IrPS$_3$Se in No. 12 by MACE-MPA-0+D3(BJ) (machine-learned potential) -> G$_H$ 13.96 GPa, VRH-averaged elastic modulus E 37.57 GPa, Poisson's ratio ν$_H$ in the Hill approximation 0.346
SrLaCu$_2$Sb$_2$ in No. 164 by MACE-MPA-0 (machine-learned potential) -> G$_H$ 32.01 GPa, VRH-averaged elastic modulus E 79.61 GPa, elastic tensor component C$_{11}$ 110.3 GPa, elastic tensor component C$_{12}$ 41.43 GPa, elastic tensor component C$_{13}$ 28.91 GPa, elastic tensor component C$_{33}$ 65.94 GPa
LaYNiCu in Amm2 by MACE-MPA-0 (machine-learned potential) -> G$_H$ 16.99 GPa, VRH-averaged elastic modulus E 46.02 GPa, Poisson's ratio ν$_H$ in the Hill approximation 0.354, aggregate compressional wave velocity V$_P$ 3.412 km/s, S-wave velocity of the polycrystalline material 1.620 km/s, Debye temperature from elastic wave velocities 192.4 K
Au$_3$Cu$_2$Zn$_3$ in No. 189 by PET-OMat-S (machine-learned potential) -> G$_H$ 34.13 GPa, VRH-averaged elastic modulus E 92.84 GPa, elastic tensor component C$_{11}$ 146.7 GPa, elastic tensor component C$_{12}$ 74.32 GPa, elastic tensor component C$_{13}$ 100.5 GPa, elastic tensor component C$_{33}$ 162.3 GPa